Calculated properties

Task: estimate the r²SCAN ΔSCF on r²SCAN+rVV10 geometries result for a surface Ir atom (bonded to 9 Ir, and to N of the adsorbate; 1.0 Å below the adsorbate-free surface's top heavy atom; one of 2 alike) beside intact adsorbed Sn(NMe2)4 on (111) surface of iridium with 25% of its fcc hollows occupied by oxygen in a 2×2 superstructure (adsorbate coverage of 0.98 per nm²) (remark: its lab check passed, but had no case like this; partly dissociated, with a bond stretched by over 18%).
Answer: Fermi-referenced Ir 4f7/2 XPS binding energy calibrated to a single measured peak 60.45 eV, Ir 4f7/2 chemical shift referenced to the substrate's own Ir 4f7/2 line -0.36 eV, Ir 4f7/2 CLS in the initial-state approximation, relative to the substrate peak -0.47 eV and final-state term of ΔE$_B$(Ir 4f7/2) relative to the substrate peak 0.11 eV

Task: estimate the r²SCAN + T-matrix and Boltzmann transport result for a cadmium atom occupying a carbon lattice site in 3C-SiC (space group F-43m) (+1 charge state with 3 unpaired e⁻, excluding scattering by free carriers) (remark: this method missed its lab check on dopants that give free carriers; the defect's scattering is probably a little low; leaves out scattering by the defect's spin or reorientation; may not be converged in the phonon mesh).
Answer: defect concentration for a 10% reduction in lattice thermal conductivity at 300 K 3.6e+18 cm⁻³ and defect concentration for a 50% reduction in lattice thermal conductivity at 300 K 4.9e+19 cm⁻³

Q: What does r²SCAN on r²SCAN+rVV10 geometries give for a C atom (bonded to 3 H and O; one of 4 alike) of intact adsorbed Ti(OMe)4 on amorphous SiO$_2$ with 4.1 OH groups/nm² (adsorbate coverage of 0.69 per nm²) (remark: one small patch, and a learned potential made the glass; the surface is metastable, as it has a lower form)?
A: The C Bader charge (ground state) is 0.39 e, the Bader charge on C in the core-hole state, including the charge of the hole is -0.60 e, the adsorbate Bader electron gain in the core-hole state (overstates charge transfer) is 0.10 and the range of initial-state C 1s core-level shifts among like atoms (max − min) is 0.13 eV.

Q: What does r²SCAN-D4//ωB97X-D3(BJ) give for the F⁻ + TiF$_3$(OH$_2$)⁺ ion-pair channel of gas-phase TiF$_4$(OH$_2$) under electron impact (remark: not checked against measurements)?
A: The thermodynamic threshold energy at 0 K is 9.70 eV.

Task: estimate the r²SCAN ΔSCF on r²SCAN+rVV10 geometries result for a Si atom (in H6NSi3; bonded to 2 H and N, and to Mo of the surface) of reacted trisilylamine (split into H6NSi3 (on Mo and O) and 3 × H (on Mo)) on Mo(110), with half a layer of O in threefold hollows (2×1) (coverage 0.89 per nm²) (remark: not checked against measurements; other products may be lower).
Answer: Si 2p3/2 binding energy shift relative to Si bonded to 3 H and N in gas-phase SiH$_3$(NSi$_2$H$_6$), with the work function of the adsorbate-free surface added -2.19 eV, initial-state part of the Si 2p3/2 shift (relative to Si bonded to 3 H and N in gaseous SiH3(NSi2H6), after adding the adsorbate-free surface's work function) 0.74 eV and final-state (screening) part of the Si 2p3/2 shift (relative to Si bonded to 3 H and N in gaseous SiH3(NSi2H6), after adding the adsorbate-free surface's work function) -2.93 eV

Q: What does harmonic transition-state theory on rev-vdW-DF2 give for PF$_2$* ⟶ PF* + F* at the Ni-terminated (100) facet of δ-phase Ni$_2$Si (lattice constants b < a < c) (remark: this method missed its lab check on barriers)?
A: The log10 of the forward rate constant in s⁻¹ at 200 °C is 3.1, the log10 of the forward rate constant in s⁻¹ at 300 °C is 4.8, the log10 of the forward rate constant in s⁻¹ at 400 °C is 6.0 and the log₁₀(k_−1/s⁻¹), reverse step, per site with θ = 1 for each reacting adsorbate, T = 300 °C is 2.7.

Task: estimate the rev-vdW-DF2 result for Ga in place of one Rh atom 0.8 Å below the Si-terminated MnP-type RhSi(011) surface (axes b < a < c) (remark: this method missed its lab check on pure metals).
Answer: E$_{form}$(Ga_Rh) with respect to GaH$_3$(g) − 3/2 H$_2$(g) and solid Rh -0.05 eV

Task: estimate the a mean-field microkinetic model on RPBE//rev-vdW-DF2 (worse than guessing on published processes) result for thermal ALD of CoAl on Al/Co-terminated CoAl(110) from Co(CO)3(NO), then Al(CH3)3, then H2 (doses: 10 Pa for 2 s then 100 Pa for 10 s then 100 Pa for 10 s, with 5 s purges) (remark: this model missed its lab check; growth from the precursor alone may be false; the model has no sink for the precursor's carbon, so any that stays limits growth; saturation is unsure, as dense layers rebuild the surface; unlimited, CVD-like growth from an endless supply of gas, off the film's composition, with solid C favoured; not yet steady).
Answer: net Al deposition per ALD cycle at 200 °C 0.00 atoms/nm² and net Co deposition per ALD cycle at 200 °C 0.17 atoms/nm²

Q: What does LDA give for erbium-doped Hf$_{0.5}$Zr$_{0.5}$O$_2$, monoclinic P21/c polymorph, 6.25% cation-site substitution, 1.56% of O sites vacant as compensation (in-plane lattice fixed to the polar phase's (001) plane at -2% biaxial strain, most stable orientation of this phase, one Hf$_{15}$Zr$_{15}$Er$_2$O$_{63}$ special quasirandom structure) (remark: not checked against measurements)?
A: The minimum pseudocubic lattice parameter is 4.911 Å, the length of the middle pseudocubic axis is 5.102 Å and the longest pseudocubic lattice parameter is 5.336 Å.

Task: estimate the r²SCAN result for amorphous Al$_2$O$_3$ on amorphous Si$_3$N$_4$ (int. 2) (remark: one small model of the interface; the same calculation in HSE06 missed its lab check).
Answer: hole barrier from the VBM of amorphous Si$_3$N$_4$ to the VBM of amorphous Al$_2$O$_3$ (valence band offset) 1.92 eV and CBO, CBM of a-Al$_2$O$_3$ minus CBM of a-Si$_3$N$_4$ -1.10 eV

Task: estimate the one-shot HSE06 on r²SCAN+rVV10 orbitals and geometries result for an unsupported (110) nanosheet of 9 cation layers taken from cubic rock-salt AlN (Fm-3m) (unpassivated) (remark: not checked against measurements; the k-mesh can miss a band edge).
Answer: EA (bulk band edge, mean of both faces) 0.07 eV

Q: What does harmonic transition-state theory on rev-vdW-DF2 give for c-[CCHCHCHCH]* → CHCHCHCCH* on Cu(111) (remark: this method missed its lab check on barriers)?
A: The log10 of the forward rate constant in s⁻¹ at 200 °C is -5.1, the log10 of the forward rate constant in s⁻¹ at 300 °C is -1.9, the log10 of the forward rate constant in s⁻¹ at 400 °C is 0.3 and the log10 k$_b$(300 °C) in s⁻¹, backward reaction is 4.1.